Simulation summary

the scandium titanium oxide Sc2TiO (P63/mmc) ((0001) biaxial strain, ε = +1%) was studied in PBEsol, where its volume equals 15.7 Å³ per atom.